Calculated properties

GGA-PBEsol predicts that the band of the O-H stretch of weakly hydrogen-bonded OH bonded to two Zn (the lower in wavenumber of 2 such; one mode per cell) at the reacting site before the step O-MoO2Cl* + H2O → O-MoO2(OH)* + HCl (earlier: MoO2Cl2 binds at O-H and loses Cl as HCl) on amorphous InGaZnO4 with 6.9 OH per nm² (1.2 nm² cell) (remark: not checked against measurements; one small patch, and a learned potential made the glass; rough, from few k-points) has a total in-plane IR intensity per cell (both components added) of 1300 km/mol.

RPBE//r2SCAN+rVV10 predicts that the reaction GeH3SiH3(g) → GeH3* + SiH3* (dissociative adsorption) at the two atoms of one dimer (bare Si and bare Si) on otherwise Cl-covered Si(001)-2×1 (2.36 nm² cell) (remark: not checked against measurements) has a binding energy of the reactant to the surface (negative if bound) of -0.08 eV and a ΔE_rxn (separated reactants → product) of -1.47 eV.

r2SCAN meta-GGA gives Mg diffusion along the (11-21)[1-100] symmetric tilt grain boundary in hcp Ru (remark: this method missed its lab check) a Q = E_f + Em along [1-100] (E_f = 0 if no defect must form) of 3.24 eV, a Q = E_f + Em along [11-2-6] (E_f = 0 if no defect must form) of 3.24 eV, an activation energy in the easiest direction minus the bulk value of -1.66 eV and an effective boundary activation energy with segregation, Qgb + E_seg, minus the bulk activation energy (lowest-Q direction) of -2.27 eV.

HSE06 ΔSCF on r2SCAN+rVV10 geometries gives a C atom (in CH3; bonded to 3 H, and to Ga of the surface) of reacted AlMe2(OiPr) (split into C4H10AlO (on Ga and O) and CH3 (on Ga)) on pristine (010) facet of β-phase Ga2O3 (coverage 0.73 per nm²) (remark: its lab check passed, but had no case like this; the surface is metastable, as it has a lower form; other products may be lower) an EB(C 1s) (adsorbate-free surface E_vac = 0, calibrated to one experimental line) of 289.54 eV.

DD-RSH-CAM predicts that a substitutional Ta impurity at the Al site in rhombohedral lanthanum aluminium oxide (remark: a charge may not be stable) has a minimum stable charge state of -1 e.

optB88-vdW//rev-vdW-DF2 predicts that the reaction (Cp)* → cyclo[CCHCHCHCH]* + H* on Mo/N-terminated β-Mo2N(001) (remark: not checked against measurements) has a surface reaction energy ΔE, each adsorbate in its own cell of -0.14 eV.

ωB97X-D3(BJ) gives gaseous Fe(CO)3(thf)⁺ (quartet, cation of: tricarbonyl(tetrahydrofuran)iron) (remark: a ground state's spin is unsure) a Hirshfeld charge on Fe of 0.18 e, a Hirshfeld charge per carbonyl ligand of 0.16 e, a Hirshfeld charge on the THF ligand of 0.34 e, a Hirshfeld spin population on the Fe atom of 2.79, a ρ_spin per CO ligand (Hirshfeld) of 0.04 and a Hirshfeld spin population on the tetrahydrofuran ligand of 0.07.

HSE06 on r2SCAN geometries predicts that an O atom (bonded to 2 Ga and 2 Zn at 1.89 to 2.15 Å) in amorphous oxide of Ga and Zn in the atomic ratio 1:2 (defect-free, quenched sample 7) (remark: such values missed their lab check; a learned potential made the glass) has a ¹⁷O NMR quadrupolar coupling parameter C_Q of 4.48 MHz.

detailed balance with unit sticking on optB88-vdW//rev-vdW-DF2 predicts that CH2CHNCH2 on Al-terminated NiAl(100) (remark: the same calculation in rev-vdW-DF2 missed its lab check on binding energies) has a log10 k_des(200 °C) in s⁻¹ of -17.1, a log10 k_des(300 °C) in s⁻¹ of -10.9 and a log10 k_des(400 °C) in s⁻¹ of -6.5.

HISS predicts that an O vacancy near the a-Al2O3/monolayer-MoS2 interface (6.3 Å into the amorphous Al2O3 from interface 2, at a site bonded to 3 Al) (remark: one site in one model; shallow levels aren't counted; includes a wider rearrangement of the stack; a lower structure may be missing) has a charge state stable throughout the bandgap of single-layer MoS2 of 2 e.

B3LYP-D4/C-PCM predicts that the second intermediate of Si–O bond scission in SiF3–OSiH3 (SiO2 cluster model) by aqueous H2O2 with an unbroken O–O bond (3 further explicit waters, etchant at 1 mol/L, associative path; at this point: adduct) has a Si–O_LG distance (LG: leaving group) of 1.669 Å.

r2SCAN+rVV10 gives a rearranged form of fluorinated α-Al2O3(1-102), with terminal F and bridging F, after replacing 4.9 O per nm² by 2 F each (1.22 nm² cell) (remark: a rebuilt layer, which a real surface needn't reach) a back bonds broken per computational cell of 12.

GGA-PBEsol predicts that Cu substituting for Al at the coincidence interface of NiAl(110) with Ta-terminated WC-type TaN(0001) (one solute atom per 1.51 nm², matched at 13:20 surface cells, rotated by 16.1°, TaN strained by 1.5% and -0.6%) (remark: the same calculation in r2SCAN missed its lab check; an idealized interface, with no sites tried inside the TaN; the conductor would break within itself first) has a Rice-Wang strengthening energy per solute atom (positive = strengthening, negative = embrittling), solute remaining on the TaN surface of 1.96 eV.

HSE06 hybrid DFT gives Ag on Ga's site in wurtzite GaN [P63mc] (charge +1, spin 3/2, about C3v symmetry, nucleus: Ga with 4 N at 1.94 to 1.95 Å, 3.23 Å from the atom with the most spin, mean of 3 alike) an e²qQ/h for ⁶⁹Ga of 10.6 MHz, an electric field gradient asymmetry parameter of 0.07, a Voronoi spin population of the atom of -0.001 electrons, a PAW-sphere s spin population of the atom of -0.004 electrons, a spin-up minus spin-down p occupation in the atom's PAW sphere of -0.004 electrons and a d-projected spin magnetization within the atom's PAW sphere of 0.006 electrons.

r2SCAN meta-GGA predicts that an O atom (bonded to 1 In and 3 Zn; 2.91 Å from the defect) at an O vacancy holding one H (charge +1; as H on metal; the missing O was bonded to 4 Zn; nearest metals Zn at 1.8 Å, Zn at 1.8 Å, Zn at 2.0 Å, Zn at 2.4 Å and Zn at 3.1 Å) in amorphous oxide of In and Zn in the atomic ratio 1:2 (remark: not checked against measurements; a learned potential made the glass; without the cell's charged background, about 0.2 eV higher per unit of positive charge; with the core hole its sign may differ) has an initial-state contribution to the O 1s binding energy shift from the average over O atoms in the defect-free film of 0.36 eV and an initial-state O 1s core-level binding energy shift relative to the same atom in the defect-free structure of 0.08 eV.

transition-state theory on PBEsol gives a single Ag adatom at a close-packed step of Rh(100) (remark: the same calculation in r2SCAN+rVV10 missed its lab check on barriers) a downhill hop rate across the step edge, per path, 25 °C of 0.37 s⁻¹, a downhill hop rate across the step edge, per path, 100 °C of 140 s⁻¹, a downhill hop rate across the step edge, per path, 250 °C of 120000 s⁻¹ and a downhill hop rate across the step edge, per path, 400 °C of 5.2e+06 s⁻¹.

optB86b-vdW on r2SCAN geometries gives gold impurity atoms dissolved in zirconium disilicide [Cmcm] (rich limits set by the pure elements or spontaneous vacancies, ignoring other compounds) (remark: not checked against measurements) an equilibrium interstitial diffusion activation energy Q in the Zr-rich limit, measured from its lowest-energy site of 4.69 eV and an equilibrium interstitial diffusion activation energy Q in the Si-rich limit, measured from its lowest-energy site of 3.69 eV.

r2SCAN+rVV10 on rescaled r2SCAN geometries predicts that interstitial S in Ni2Si [Pnma] (most stable site, S taken from H2S with release of H2) (remark: not checked against measurements; the small cell strains the interstitial, raising its energy) has a dissolution energy neglecting zero-point vibrations of 4.55 eV and an impurity solution energy after r2SCAN zero-point correction of 4.48 eV.

r2SCAN+rVV10//rev-vdW-DF2 gives CH2OH adsorbed on the (111) face of iridium after preadsorption of 1.9 C5H4CH3 groups per nm² (1.61 nm² cell) (remark: the same calculation in rev-vdW-DF2 missed its lab check on clean surfaces) a ΔE_form with CH4, H2O and H2 gases as the energy reference of 0.92 eV.

HSE06 hybrid DFT gives an interstitial Rh atom in m-hafnium(IV) oxide (charge 0, spin 1/2, about C1 symmetry, nucleus: Hf with 7 O at 2.04 to 2.35 Å, 2.9 Å from the atom with the most spin) (remark: hardly checked against measurements for such a metal; this charge is never the stable one; the isotropic part lacks core polarization) an A_iso(¹⁷⁷Hf) of -4.41 MHz and a ¹⁷⁷Hf anisotropic hyperfine parameter b (A∥ = a + 2b) of -0.24 MHz.

rev-vdW-DF2//r2SCAN+rVV10 gives amorphous Si3N4 with 4.3 F and 4.3 NH per nm², with adsorbed O2 (coverage 0.86 per nm², intact) (remark: not checked against measurements; one small patch, and a learned potential made the glass; the surface is metastable, as it has a lower form; at best metastable, as a reacted form is lower in r2SCAN+rVV10) an adsorption energy (negative if bound) of -0.17 eV.

PBEsol ΔSCF on HSE06 geometries gives an In atom (bonded to 5 O at 2.06 to 2.22 Å and 1 Cl at 2.45 Å; bonded to the added Cl; 4.0 Å into the bixbyite In2O3 from the interface) at an O vacancy with added Cl (charge +1; 2.5 Å into the bixbyite In2O3 from the interface) in a stack of amorphous Al2O3 film on bixbyite-phase In2O3(001) (remark: atoms' shifts narrowly missed their lab check; one small model of the interface; includes a wider rearrangement of the stack) a core-level In 3d binding-energy shift (relative to the mean line inside the bixbyite In2O3 without the defect) of 0.50 eV, an initial-state part of the In 3d shift (relative to the mean line inside the bixbyite In2O3 without the defect) of 0.57 eV and a final-state (screening) part of the In 3d shift (relative to the mean line inside the bixbyite In2O3 without the defect) of -0.07 eV.

PBE0-D4//rev-vdW-DF2 predicts that solid Hf(C17H29)(C7H7) (C17H29 has SMILES CC(C)(C)c1cc(C(C)(C)C)[c-](C(C)(C)C)c1, C7H7 has SMILES C1=CC=C[CH-]C=C1) (molecular crystal, space group P21/c, 4 formula units per primitive cell, hypothetical packing copied from the Zr analogue) (remark: the same calculation in rev-vdW-DF2 missed its lab check on differences between like compounds) has a static-lattice sublimation energy of 104.7 kJ/mol, an approximate solid-to-gas enthalpy change at 298 K (static energy change − 2RT) of 99.7 kJ/mol and a D4 dispersion contribution to the static sublimation energy of 128.1 kJ/mol.

binary-encounter-Bethe (BEB) theory on G0W0 levels//ωB97X-D3(BJ) gives gaseous PbOF (name: fluorooxolead) (remark: not checked against measurements; too low, as an outer core shell is left out) an electron-impact total ionization cross section (TICS) at 12 eV of 0.133 Å², an electron-impact total ionization cross section (TICS) at 15 eV of 0.825 Å², an electron-impact total ionization cross section (TICS) at 20 eV of 2.24 Å², an electron-impact total ionization cross section (TICS) at 30 eV of 4.23 Å², an electron-impact total ionization cross section (TICS) at 50 eV of 6.02 Å² and an electron-impact total ionization cross section (TICS) at 70 eV of 6.55 Å².